Computed values

At the r2SCAN level, Gd6Ag2Au [P-62m] shows a volume of 28 Å³/atom.
According to HSE06, full-Heusler AlNbFe2 [Fm-3m] has a calculated least direct gap of 1.18 eV.
According to r2SCAN, hexagonal AlCuY [P-62m] has a volume of 19 Å³/atom.
According to r2SCAN, orthorhombic Eu2OI2 [Ibam] has a calculated band gap of 0.0 eV.
At the r2SCAN level, rhombohedral Pr2Si [R-3m] shows an energy of formation of -0.4 eV/atom.
At the rev-vdW-DF2 level, orthorhombic CuBr [Fddd] shows a density of 5.41 g/cm³ and an energy above competing phases of 91 meV/atom. In the lab, CuBr (F-43m) shows a density of 5.05 g/cm³.
At the r2SCAN+rVV10 level, CaPbFe2O6 [R32] shows an energy of formation of -1.9 eV/atom.
According to HSEsol, Sr2P2Se6 [P21/c] has an energy of formation of -1.1 eV/atom.